Simulation summary

At the PBEsol level, orthorhombic RuNi₅Si₆ (Pmm2) shows a bulk modulus of 201 GPa. According to PET-MAD-S 1.6+D3(BJ) (machine-learned potential), trigonal Zn₂Al₂S₂Se₃ (P-3m1) has a bulk modulus of 45 GPa. At the Stillinger-Weber (force field) level, rhombohedral ordered Hg₀.₇₅Cd₀.₂₅Se₀.₅Te₀.₅ (R3m) shows a bulk modulus of 47 GPa. At the r2SCAN level, TaNbInB (P-3m1) shows a bulk modulus of 161 GPa. According to MACE-MPA-0 (machine-learned potential), BaCuNiF6 (C2) has a bulk modulus of 49 GPa. At the PET-OMat-S (machine-learned potential) level, orthorhombic Ca₂Zn₄AlSn₃ (C222) shows a bulk modulus of 49 GPa. At the MACE-MPA-0 (machine-learned potential) level, rhombohedral KZn₄P₃ (R-3m) shows a bulk modulus of 45 GPa. According to MACE-MPA-0 (machine-learned potential), rhombohedral In₃Sc₂P₅ (R-3m) has a bulk modulus of 86 GPa. At the MACE-MPA-0 (machine-learned potential) level, tetragonal CoPd₄Ni₂Ag (P4mm) shows a bulk modulus of 154 GPa. According to SevenNet-0 (machine-learned potential), monoclinic Ta₄RuCo₇ (P2/m) has a bulk modulus of 213 GPa. At the SevenNet-l3i5 (machine-learned potential) level, trigonal PbNb₂S₆ (P-31m) shows a bulk modulus of 31 GPa. At the PBEsol level, tetragonal Ti₅CoSi₂ (P-4m2) shows a bulk modulus of 154 GPa. According to PBEsol, trigonal RbHgTlCl₆ (P312) (lattice fixed to that of CsHgTlCl₆) has a bulk modulus of 11 GPa. According to PET-OMAD-S+D3(BJ) (machine-learned potential), Al2SeS (P21/m) has a bulk modulus of 38 GPa. At the SevenNet-0 (machine-learned potential) level, monoclinic ordered SrZr₀.₅Hf₀.₅O₃ (C2/m) shows a bulk modulus of 156 GPa. According to HSE06+D3, TeAsBr (P3m1) has a bulk modulus of 24 GPa. At the PBEsol level, rhombohedral Nb₂NiAl₃ (R-3m) shows a bulk modulus of 168 GPa. At the PBEsol level, VAg3 (Pm-3m) shows a bulk modulus of 116 GPa. At the r2SCAN level, monoclinic Pd₄AuCuSn₄ (Pm) shows a bulk modulus of 118 GPa. According to r2SCAN, Lu3Co2Zn (P4/mmm) (on the lattice of Y3Co2Zn) has a bulk modulus of 53 GPa. At the PBEsol level, HfAgCuAl (F-43m) shows a bulk modulus of 141 GPa. According to PET-OMat-S (machine-learned potential), orthorhombic Sr₂LiAgIn₄Pb₂ (Amm2) has a bulk modulus of 33 GPa. According to SevenNet-0 (machine-learned potential), trigonal Be₄CdSe₅ (P3m1) has a bulk modulus of 62 GPa. At the MACE-MPA-0 (machine-learned potential) level, orthorhombic Y₃Fe₃Sn (Cmcm) shows a bulk modulus of 71 GPa. According to r2SCAN+rVV10, rhombohedral PbBi₂S₄ (R-3m) has a bulk modulus of 39 GPa. In experiments on PbBi2S4 (galenobismutite, Pnma), the bulk modulus is 51 GPa (single crystal, third-order Birch-Murnaghan fit to 20.9 GPa, X-ray diffraction under pressure). At the HSE06 level, cubic ZrGa₁₂ (Fm-3m) shows a bulk modulus of 59 GPa. At the PBEsol level, cubic CdRhTe (F-43m) shows a bulk modulus of 109 GPa. According to PET-OMat-S (machine-learned potential), Ti3C (Pnma) has a bulk modulus of 140 GPa. At the r2SCAN level, monoclinic Sc₄AsS₄ (C2/m) shows a bulk modulus of 74 GPa. At the HSE06 level, HfZrSbP (P-6m2) shows a bulk modulus of 128 GPa. At the PBEsol level, trigonal ordered Cd₀.₅Zn₀.₅Se₀.₇₅Te₀.₂₅ (P3m1) shows a bulk modulus of 53 GPa. At the PBEsol level, orthorhombic ScWN₃ (Pmc2₁) shows a bulk modulus of 188 GPa.